Calculated properties

| Compound | Functional | Remark | Result |
|---|---|---|---|
| P3̄m1 CaZn₂P₂(0001)/Pm3̄m CsPbF₃(100) stack | r2SCAN+rVV10 | - | work of interfacial separation 0.525 J m-2; minimum distance across the interface d_min 2.08 Å; dipole potential step across the interface 2.85 eV |
| Im3̄m Fe(110)/P6₃/mmc Hf(0001) stack | r2SCAN+rVV10 | - | work of interfacial separation 4.73 J m-2; minimum distance across the interface d_min 2.55 Å; Φ(film) − Φ(substrate) 0.470 eV |
| P6₃/mmc PtSb(101̄0)/Im3̄m Fe(110) stack | r2SCAN+rVV10 | - | work of interfacial separation 2.65 J m-2; minimum distance across the interface d_min 2.51 Å; Φ(film) − Φ(substrate) -0.332 eV |
| P4/nmm ZrSiS(001)/Pm3̄n Nb₃Ge(100) stack | r2SCAN+rVV10 | - | work of interfacial separation 2.06 J m-2; minimum distance across the interface d_min 2.62 Å; Φ(film) − Φ(substrate) 0.825 eV |
| Immm Nb₃B₄(101)/I4/mmm HfH₂(101) stack | r2SCAN+rVV10 | - | work of interfacial separation 3.56 J m-2; minimum distance across the interface d_min 1.92 Å; Φ(film) − Φ(substrate) 0.848 eV |
| R3̄c InBO₃(101̄1)/P4₂/mnm MgTa₂O₆(101) stack | r2SCAN+rVV10 | - | work of interfacial separation 1.67 J m-2; minimum distance across the interface d_min 1.96 Å; dipole potential step across the interface -0.400 eV |
| Fm-3m Fe3Si(110) on Pm-3m LaAlO3(110) | r2SCAN+rVV10 | this method failed a lab check: work of separation | work of interfacial separation 1.67 J m-2 |
| Fm3̄m Li₂S(110)/F4̄3m CdTe(110) stack | r2SCAN+rVV10 | - | work of interfacial separation 0.263 J m-2; minimum distance across the interface d_min 2.65 Å; dipole potential step across the interface -0.545 eV |
| Fm3̄m Pt(111)/Pm3̄m YZn(111) stack | r2SCAN+rVV10 | - | work of interfacial separation 4.73 J m-2; minimum distance across the interface d_min 2.50 Å; Φ(film) − Φ(substrate) 3.29 eV |
| V(110) bonded to Ti-terminated 211 MAX-structured Ti₂SnC(0001) | r2SCAN+rVV10 | - | work of separation (WoS) 4.50 J m-2; metal–substrate work of adhesion Wa (not exceeding 2σ_metal) 4.50 J m-2; θc 57.5 degrees; interfacial distance 2.41 Å |
| P2₁/m NbSe₃(101̄)/Im3̄m W(100) stack, coincidence cell 2 | r2SCAN+rVV10 | - | work of interfacial separation 2.66 J m-2; minimum distance across the interface d_min 2.49 Å; Φ(film) − Φ(substrate) 0.342 eV |
| Pm-3m TmTl(111) on P21/c ZrO2(110) | r2SCAN+rVV10 | this method failed a lab check: work of separation | work of interfacial separation 1.93 J m-2 |
| P4/nmm TaMoN(001)/C2/m TaSb₂(001) stack | r2SCAN+rVV10 | - | work of interfacial separation 2.06 J m-2; minimum distance across the interface d_min 2.17 Å; Φ(film) − Φ(substrate) -1.04 eV |
| Fm3̄m Au(111)/Pmc2₁ AlGaN₂(010) [wurtzite (10-10)] stack | r2SCAN+rVV10 | this method failed a lab check: work of separation | work of interfacial separation 1.68 J m-2 |
| P6̄m2 MoP(0001)/Fm3̄m Co₂FeAl(100) stack | r2SCAN+rVV10 | - | work of interfacial separation 5.47 J m-2; minimum distance across the interface d_min 2.35 Å; Φ(film) − Φ(substrate) -0.0381 eV |
| I4/m Hf₅Te₄(100)/Pm3̄m HoTl(110) stack | r2SCAN+rVV10 | - | work of interfacial separation 1.10 J m-2; minimum distance across the interface d_min 2.88 Å; Φ(film) − Φ(substrate) -0.389 eV |